La2Ag3Zn (space group Pmm2)
functional: r2SCAN
lanthanum 5d occupation number per atom: 2.4
barycentre of the filled part of the La 5d band referenced to the Fermi energy: -1.96 eV
lanthanum 4f occupation number per atom: 0.2
barycentre of the filled part of the La 4f band referenced to the Fermi energy: -1.59 eV
silver 4d occupation number per atom: 9.8
barycentre of the filled part of the Ag 4d band referenced to the Fermi energy: -5.13 eV